First-principles data

## Al(OMe)3 adsorbed on α-cristobalite SiO2(101) with 4.9 single silanols per nm², coverage 0.61 per nm², intact
ωB97M-V//r²SCAN+rVV10 results
remark: the same calculation in r2SCAN+rVV10 missed its lab check; counts from the monomer, though the vapour can be largely dimers
adsorption energy (negative if bound): -1.86 eV

## PH₃ adsorbed on Cl-terminated Si(111), with one Cl on each top Si atom, coverage 0.87 per nm², intact
RPBE-D3//r²SCAN+rVV10 results
remark: not checked against measurements
adsorption energy (negative if bound): -0.14 eV